We ran DFT-r2SCAN on tetragonal PtGe₄ (P4/nbm) (remark: metallic, and in good metals electrons carry most of the heat) and found that its B/G is 2.89, its P-wave velocity VP is 3.76 km/s, its shear wave velocity is 1.83 km/s, its average speed of sound is 2.06 km/s, its θD is 234 K and its κph,min is 0.60 W/mK.
When hexagonal K₂MnF₆ is calculated with r²SCAN with spin–orbit coupling, the MAE per unit volume is 0.023 MJ/m³, the E_MAE is 0.018 meV per magnetic atom and the spin magnetization is 0.27 T.
When tetragonal BaNi₂InSn (P4/nmm) is calculated with DFT-r2SCAN, the Ba 5d contribution to N(EF) in states per eV per Ba atom is 0.64, the Ni 3d contribution to N(EF) in states per eV per Ni atom is 0.69, the In 5s contribution to N(EF) in states per eV per In atom is 0.048, the In 5p contribution to N(EF) in states per eV per In atom is 0.83, the Sn 5s contribution to N(EF) in states per eV per Sn atom is 0.049 and the Sn 5p contribution to N(EF) in states per eV per Sn atom is 0.67.
When triclinic C₁₆H₂₂N₂O₄S (P1) is calculated with r²SCAN+rVV10, the average atomic basin volume of carbon from Bader analysis is 8.8 Å3, the average atomic basin volume of hydrogen from Bader analysis is 6.4 Å3, the average atomic basin volume of oxygen from Bader analysis is 16.3 Å3, the average atomic basin volume of nitrogen from Bader analysis is 14.9 Å3 and the average atomic basin volume of sulfur from Bader analysis is 25.2 Å3.
When orthorhombic Ba₂In₂Si₃O₁₀S (Pca2₁) is calculated with DFT-r2SCAN, the EFG Vzz (S) is -8.60 ×10²¹ V/m², the EFG asymmetry parameter η at the S site is 0.80, the S quadrupolar coupling constant CQ (absolute value) is 14.4 MHz and the maximum sulfur nuclear quadrupole resonance (NQR) frequency is 7.95 MHz.
When monoclinic KCuPaS₄ (P2₁/m) is calculated with DFT-r2SCAN, the width of the hyperbolic frequency range is 0.58 eV and the avg. Im ε_inter for λ from 800 to 2500 nm is 2.2.
We ran r²SCAN+rVV10 on monoclinic C₁₃H₂₀Cl₂N₂Ru (Cc) and found that its effective mass of holes in the c direction is 3.9 mₑ.
When tetragonal BaSi₂P₂ (P4₂mc) is calculated with DFT-r2SCAN, the effective mass of electrons in the (001) plane is 0.43 mₑ and the me* along c is 1.5 mₑ.